Simulation summary

| crystal | functional | remark | result |
|---|---|---|---|
| Mo(110) [Im-3m] deposited on La2O3(110) [Ia-3] | r2SCAN+rVV10 | this method failed a lab check: work of separation | work of separation 1.37 J/m² |
| Zr2Ni(110) [I4/mcm] deposited on ScAs(100) [Fm-3m] | r2SCAN+rVV10 | - | work of separation 2.33 J/m²; shortest distance across 2.74 Å; contact potential -0.805 eV |
| P63mc ZnO(10-10) on P-1 HfZrO4(101) [baddeleyite (-101)] | r2SCAN+rVV10 | - | work of separation 1.82 J/m²; shortest distance across 2.00 Å; interface dipole -0.420 eV |
| SrO2(001) [I4/mmm] deposited on CaSnO3(010) [Pnma] | r2SCAN+rVV10 | - | work of separation 0.798 J/m²; shortest distance across 2.21 Å; interface dipole -0.742 eV |
| RhSi(100) [P213] deposited on AlSb(110) [F-43m] | r2SCAN+rVV10 | this method failed a lab check: work of separation | work of separation 1.31 J/m² |
| bixbyite-structured Y2O3(110)–Au(001) interface | r2SCAN+rVV10 | this method failed a lab check: a work of adhesion's change between two substrates | work of separation 1.05 J/m²; work of adhesion (at most twice the metal's surface energy) 1.05 J/m²; contact angle 104 degrees |
| ZrO2(100) (polar orthorhombic hafnia type)–TiAl(101) interface | r2SCAN+rVV10 | this method failed a lab check: a work of adhesion's change between two substrates | work of separation 2.15 J/m²; work of adhesion (at most twice the metal's surface energy) 2.15 J/m²; contact angle 87.2 degrees |
| Ti-terminated 312 MAX-structured Ti3SiC2(0001)–CuZn(110) interface | r2SCAN+rVV10 | - | work of separation 3.92 J/m²; work of adhesion (at most twice the metal's surface energy) 3.23 J/m²; contact angle 0 degrees; spacing 2.23 Å |
| ScSe(100) [Fm-3m] deposited on Ni2Si(001) [Pnma] | r2SCAN+rVV10 | - | work of separation 2.15 J/m²; shortest distance across 2.45 Å; contact potential -0.961 eV |
| HfIr3(110) [Pm-3m] deposited on Sb(0001) [R-3m], lattice match 2 | r2SCAN+rVV10 | - | work of separation 3.15 J/m²; shortest distance across 2.66 Å; contact potential 0.508 eV |
| PtTe(0001) [R-3m] deposited on Ga2AsP(100) [P-4m2] [zincblende (110)] | r2SCAN+rVV10 | this method failed a lab check: work of separation | work of separation 0.336 J/m² |
| rutile-structured ZnF2(110)–W(110) interface | r2SCAN+rVV10 | this method failed a lab check: a work of adhesion's change between two substrates | work of separation 1.00 J/m²; work of adhesion (at most twice the metal's surface energy) 1.00 J/m²; contact angle 138 degrees |
| ScAlN2(010) [Pmc21] [wurtzite (10-10)] deposited on InP(110) [F-43m] | r2SCAN+rVV10 | - | work of separation 1.24 J/m²; shortest distance across 1.76 Å; interface dipole -2.68 eV |
| I-42d CuInS2(110) on Pnma MoO3(100) | r2SCAN+rVV10 | - | work of separation 0.450 J/m²; shortest distance across 2.00 Å; interface dipole -1.37 eV |
| Zr3GeO8(001) [I-42m] deposited on Ge2Sb2Te5(0001) [P-3m1] | r2SCAN+rVV10 | - | work of separation 0.338 J/m²; shortest distance across 3.23 Å |
| Ir3Si4(100) [Pnma] deposited on SrMg2Bi2(10-11) [P-3m1] | r2SCAN+rVV10 | this method failed a lab check: work of separation | work of separation 1.26 J/m² |
| SiC(110) [F-43m] deposited on GeS(100) [Pnma] | r2SCAN+rVV10 | - | work of separation 1.86 J/m²; shortest distance across 2.04 Å; interface dipole 0.0391 eV |
| SrTe(100) [Fm-3m] deposited on CdS(10-10) [P63mc] | r2SCAN+rVV10 | - | work of separation 0.515 J/m²; shortest distance across 2.91 Å; interface dipole -1.40 eV |
| ZrH2(101) [I4/mmm] deposited on Nd(0001) [P63/mmc] | r2SCAN+rVV10 | - | work of separation 1.91 J/m²; shortest distance across 2.36 Å; contact potential 0.470 eV |
| MgF2(100) [P42/mnm] deposited on AlNbO4(20-1) [C2/m] | r2SCAN+rVV10 | - | work of separation 0.493 J/m²; shortest distance across 2.08 Å; interface dipole 0.632 eV |
| I-42d CdSnP2(110) on Pna21 BiInO3(100) | r2SCAN+rVV10 | - | work of separation 1.16 J/m²; shortest distance across 2.01 Å; interface dipole 0.0547 eV |
| ZnGa2Te4(001) [I-4] deposited on Cu2CdSiTe4(001) [I-42m], lattice match 2 | r2SCAN+rVV10 | - | work of separation 0.940 J/m²; shortest distance across 2.55 Å; interface dipole 0.796 eV |
| R-3m Sb(0001) on Fd-3m YPt2(110) | r2SCAN+rVV10 | - | work of separation 1.75 J/m²; shortest distance across 2.56 Å; contact potential -0.0397 eV |
| AlP(110) [F-43m] deposited on SnO2(100) [P42/mnm], lattice match 2 | r2SCAN+rVV10 | - | work of separation 1.59 J/m²; shortest distance across 1.65 Å; interface dipole -0.815 eV |